Computed values

With DFT (r2SCAN), we obtain for an O atom (bonded to 2 In and 1 Zn; 3.18 Å from the defect) at interstitial H (charge +1; as a hydroxyl; nearest metals Ga at 2.5 Å, In at 2.6 Å, In at 2.6 Å, In at 2.8 Å and Zn at 3.2 Å) in amorphous InGaZnO_x (In/Ga/Zn molar ratio 2/3/1) (remark: not checked against measurements; a learned potential made the glass; includes a lasting rearrangement of the glass; without the cell's charged background, about 0.2 eV higher per unit of positive charge; with the core hole its sign may differ) an O 1s binding energy shift in the initial-state approximation, relative to the O mean in the pristine film of -0.55 eV and an initial-state ΔBE(O 1s) vs. the same atom without the defect of -0.18 eV.
With DFT (r2SCAN), we obtain for an O atom (bonded to 3 In and 1 Ga; 3.08 Å from the defect) at interstitial H (charge -1; as H on metal; nearest metals In at 1.8 Å, Ga at 2.3 Å, Ga at 2.5 Å, In at 3.0 Å and In at 3.1 Å) in amorphous indium gallium oxide with an atomic In:Ga ratio of 1:2 (remark: not checked against measurements; a learned potential made the glass; usually not the lowest form at this charge; without the cell's charged background, about 0.2 eV higher per unit of positive charge; with the core hole its sign may differ) an O 1s binding energy shift in the initial-state approximation, relative to the O mean in the pristine film of -0.25 eV and an initial-state ΔBE(O 1s) vs. the same atom without the defect of -0.11 eV.
With DFT (r2SCAN), we obtain for an O atom (bonded to 2 Ga and 1 Zn; 2.90 Å from the defect) at an O vacancy holding one H (charge +1; as H on metal; the missing O was bonded to 3 Ga; nearest metals Ga at 1.8 Å, Ga at 2.3 Å, Ga at 3.1 Å, Zn at 3.1 Å and Ga at 3.5 Å) in amorphous gallium zinc oxide with an atomic Ga:Zn ratio of 5:1 (remark: not checked against measurements; a learned potential made the glass; without the cell's charged background, about 0.2 eV higher per unit of positive charge; with the core hole its sign may differ) an O 1s binding energy shift in the initial-state approximation, relative to the O mean in the pristine film of -0.17 eV and an initial-state ΔBE(O 1s) vs. the same atom without the defect of -0.14 eV.
With DFT (r2SCAN), we obtain for an O atom (neighbours Zn at 1.99 Å (which has 4 O), In at 2.14 Å (5 O), In at 2.23 Å (6 O), In at 2.34 Å (6 O)) in amorphous InGaZnO_x (In/Ga/Zn molar ratio 4/1/1) (defect-free quenched configuration #6) (remark: not checked against measurements; a learned potential made the glass) an O 1s binding energy shift in the initial-state approximation, relative to the O mean in the pristine film of 0.22 eV.